Computed values

Formula, Space group, Case, Method, Remark, E_vac − E_VBM [eV], lab value
Ga2V2O7(110) slab, C2/m, 14.6 Å thin film, HISS, "doubtful: the cells may be in different spin or electronic states, so their differences needn't come from the stated change", 6.03, -
BeZn4S5, I-4m2, "(100) surface, 5.6 Å film", HSE, -, 6.61, -
CaMgF4(110) slab, C2/c, 9.6 Å thin film, r2SCAN+D4, -, 7.60, -
Cu2InAlS4(100) slab, I-42m, 5.4 Å thin film, r²SCAN, -, 5.23, -
ZrTeS4, -, "tellurium-site niobium in a sheet, 1-in-6 replacement", r²SCAN, -, 5.50, -
GaCl, C2/m, "2D sheet, 3 monolayers", MS0, -, 4.87, -
Ta2TiSiC4(11-20) slab, P3m1, 4.9 Å thin film, HISS, -, 4.50, -
AsSeCl, P21/m, "2D sheet, 1 monolayer", PBEsol+D3(BJ), -, 5.79, -
KNaHg2Br6(11-20) slab, R-3, 10.7 Å thin film, HSE12+SOC, -, 7.76, -
Ag2GaBO4(100) slab, I-4, 7.3 Å thin film, GGA-PBEsol, -, 5.60, -
ZnO(100) slab, Pbca, 8.2 Å thin film, r2SCAN+D4, -, 5.68, "ZnO (P63mc): ionisation energy = 7.3 eV (n-type, depends on adsorbed gases)"
ordered Ga0.5Al0.5N, -, "(010) thin film, ~8 Å thick", GGA-PBEsol, -, 4.78, -
ordered In0.5Al0.5Se(010) slab, C2/c, 12.1 Å thin film, r²SCAN, -, 5.78, -
CoAsO4, C2/m, "sheet, 1 layer", HSE06+D3, -, 9.57, -
Ba2BiSbO6(010) slab, C2/m, 12.0 Å thin film, DFT-LDA, -, 5.22, -
BaWN3, C2/m, "(010) surface, 5.8 Å film", r2SCAN+D3(BJ)+SOC, -, 2.65, -
perovskite ZnGeO3(001) slab, Pnma, 5.0 Å thin film, HSE, -, 7.57, -
KClF2(11-20) slab, R-3m, 13.0 Å thin film, HSE, -, 7.51, -
InGa2AlO6(110) slab, C2/c, 13.0 Å thin film, vdW-DF2, -, 7.11, -
InAlTe3(100) slab, P21/c, 12.4 Å thin film, mBEEF, -, 5.93, -
Pb4SnS5(100) slab, I4/m, 13.9 Å thin film, HSE, -, 4.47, -
Mg3Hf2TiN6(100) slab, C2/m, 13.2 Å thin film, HSE, -, 4.45, -
MoO2Cl2, Cc, "2D sheet, 1 monolayer", HISS, -, 9.63, -
EuCdPb(11-20) slab, P63mc, 5.0 Å thin film, r²SCAN, -, 3.57, -